First-principles data

GaAlAs2 (space group P-4m2) with 12.5% of the Al atoms replaced by Mg (1.4×10²¹ cm⁻³), ordered alloy, periodic array of neutral dopants, at the undoped r2SCAN lattice, no spin-orbit coupling by HSE06 on r2SCAN geometries (remark: this method missed its lab check) -> BM shift (undoped host, RBA, same hole density p) 0.389 eV, optical effective mass of the undoped host at the same hole concentration in the rigid-band approximation 0.494 mₑ, bare plasma frequency ω_p of the pristine host under rigid-band p-type doping to the same carrier density 1.95 eV